Calculated properties

| Formula | Space group | Functional | Result |
|---|---|---|---|
| C17H17N3O2S | No. 4 | r2SCAN+rVV10 shifted to the HSE06 gap | long-wavelength index of refraction 1.74; ε∞ 3.01; n at 589 nm 1.78; static electronic birefringence 0.121; Δn(589 nm) 0.135; Abbe number Vd 25 |
| HgPbK2Br6 | No. 146 | r2SCAN+rVV10 shifted to the HSE06 gap | long-wavelength index of refraction 2.04; ε∞ 4.18; n at 589 nm 2.22; static electronic birefringence 0.023; Δn(589 nm) 0.028; direct absorption onset at α = 1 μm⁻¹ 2.82 eV |
| NbCs3Se4 | No. 62 | r2SCAN+rVV10 shifted to the HSE06 gap | long-wavelength index of refraction 2.14; ε∞ 4.58; n at 589 nm 2.31; static electronic birefringence 0.021; Δn(589 nm) 0.028; Abbe number Vd 7.6 |
| Zr5Na4O12 | No. 164 | r2SCAN shifted to the HSE06 gap | long-wavelength index of refraction 1.87; ε∞ 3.51; n at 589 nm 1.91; static electronic birefringence 0.014; Δn(589 nm) 0.015; Abbe number Vd 35 |
| KNaCoO3 | C2/c | r2SCAN+U shifted to the HSE06 gap | long-wavelength index of refraction 2.08; ε∞ 4.34; n at 589 nm 2.34; static electronic birefringence 0.403; Δn(589 nm) 0.487; direct absorption onset at α = 1 μm⁻¹ 2.35 eV |
| (C4H4N2)(C2I2F4) | No. 2 | r2SCAN+rVV10 shifted to the HSE06 gap | long-wavelength index of refraction 1.78; ε∞ 3.17; n at 589 nm 1.82; static electronic birefringence 0.445; Δn(589 nm) 0.501; Abbe number Vd 24 |
| BaAg2SiSe4 | I222 | r2SCAN+rVV10 shifted to the HSE06 gap | long-wavelength index of refraction 2.56; ε∞ 6.55; n at 589 nm 2.77; static electronic birefringence 0.165; Δn(589 nm) 0.229; direct absorption onset at α = 1 μm⁻¹ 2.58 eV |
| Li3Ni3IO8 | R-3m | r2SCAN+U shifted to the HSE06 gap | long-wavelength index of refraction 1.89; ε∞ 3.57; n at 589 nm 1.93; static electronic birefringence 0.086; Δn(589 nm) 0.096; direct absorption onset at α = 1 μm⁻¹ 3.63 eV |
| VHfF6 | No. 12 | r2SCAN+U shifted to the HSE06 gap | long-wavelength index of refraction 1.48; ε∞ 2.20; n at 589 nm 1.51; static electronic birefringence 0.005; Δn(589 nm) 0.007; Abbe number Vd 28 |
| MnLaGeO5 | No. 2 | r2SCAN+U shifted to the HSE06 gap | long-wavelength index of refraction 1.98; ε∞ 3.94; n at 589 nm 2.04; static electronic birefringence 0.170; Δn(589 nm) 0.206; Abbe number Vd 24 |
| C9H6F3NOS | No. 4 | r2SCAN+rVV10 shifted to the HSE06 gap | long-wavelength index of refraction 1.76; ε∞ 3.09; n at 589 nm 1.81; static electronic birefringence 0.300; Δn(589 nm) 0.347; Abbe number Vd 20 |
| Ba3VS5 | Pnma | r2SCAN+rVV10 shifted to the HSE06 gap | long-wavelength index of refraction 2.30; ε∞ 5.31; n at 589 nm 2.46; static electronic birefringence 0.037; Δn(589 nm) 0.062; direct absorption onset at α = 1 μm⁻¹ 1.97 eV |
| RbEu(SO4)2 | C2/c | r2SCAN shifted to the HSE06 gap | long-wavelength index of refraction 1.66; ε∞ 2.77; n at 589 nm 1.71; static electronic birefringence 0.074; Δn(589 nm) 0.100; Abbe number Vd 12 |
| Cu2PS5 | P1 | r2SCAN+rVV10 shifted to the HSE06 gap | long-wavelength index of refraction 3.37; ε∞ 11.3; n at 589 nm 1.62; static electronic birefringence 1.316; Δn(589 nm) 1.005; direct absorption onset at α = 1 μm⁻¹ 1.14 eV |
| Cs2SrHgF6 | Fm-3m | r2SCAN shifted to the HSE06 gap | long-wavelength index of refraction 1.54; ε∞ 2.37; n at 589 nm 1.55; Abbe number Vd 65; direct absorption onset at α = 1 μm⁻¹ 5.77 eV; calculated absorption onset energy minus bandgap 0.46 eV |
| Co2Mn3FeP6O24 | No. 1 | r2SCAN+U shifted to the HSE06 gap | long-wavelength index of refraction 1.94; ε∞ 3.76; n at 589 nm 2.10; static electronic birefringence 0.050; Δn(589 nm) 0.135; direct absorption onset at α = 1 μm⁻¹ 2.28 eV |